Computed values

r2SCAN predicts that tetragonal MnIr₂Au₂Al in P4mm, #99 has a maximum atomic magnetic moment μ_max of 3.91 μ_B, a saturation magnetization of 0.00 T, an abs((N_↑ − N_↓)/(N_↑ + N_↓)) at EF of 0.00 % and an E(lowest non-FM order) − E(FM) of -83 meV per magnetic atom.

r2SCAN predicts that the (111) surface plane of orthorhombic Rh₃In₅GaTe in Fmm2, #42 has a γ_surf of 0.92 J/m².